CrV3S8 (P-6m2) / r²SCAN+rVV10 / elastic constant (C11) 190 GPa / elastic constant (C12) 59.2 GPa / elastic constant (C13) 11.6 GPa / elastic constant (C33) 38.8 GPa / elastic constant (C44) 11.2 GPa
LaVO4 (I41/a, tetragonal) / DFT-r2SCAN / elastic constant (C11) 201 GPa / elastic constant (C12) 115 GPa / elastic constant (C13) 99.8 GPa / elastic constant (C33) 188 GPa / elastic constant (C44) 50.9 GPa / elastic constant (C66) 59.6 GPa